{"formula": "ZrCl₃ adsorbed on the ZrAl₃(110) surface, D0₂₃ structure, Al-terminated", "xc": "detailed balance with unit sticking on r²SCAN+rVV10//rev-vdW-DF2", "remark": "the same calculation in rev-vdW-DF2 missed its lab check on binding energies", "log10 of the desorption rate constant in s⁻¹ (200 °C)": -12.7, "log10 of the desorption rate constant in s⁻¹ (300 °C)": -7.5, "log10 of the desorption rate constant in s⁻¹ (400 °C)": -3.8}
{"formula": "Al(hfac)Cl2 adsorbed on Al/Cu-terminated η2-CuAl(001) (axes b < c < a)", "case": "hfac: hexafluoroacetylacetonate", "xc": "detailed balance with unit sticking on RPBE//rev-vdW-DF2", "remark": "the same calculation in rev-vdW-DF2 missed its lab check on binding energies", "log10 of the desorption rate constant in s⁻¹ (200 °C)": 7.7, "log10 of the desorption rate constant in s⁻¹ (300 °C)": 9.7, "log10 of the desorption rate constant in s⁻¹ (400 °C)": 11.0}
{"formula": "adsorbed SiBr₃CH₃ on the silicon-terminated (210) surface of HfSi (indexed with b < c < a)", "xc": "detailed balance with unit sticking on rev-vdW-DF2", "remark": "this method missed its lab check on binding energies", "log10 of the desorption rate constant in s⁻¹ (200 °C)": 8.0, "log10 of the desorption rate constant in s⁻¹ (300 °C)": 9.4, "log10 of the desorption rate constant in s⁻¹ (400 °C)": 10.4}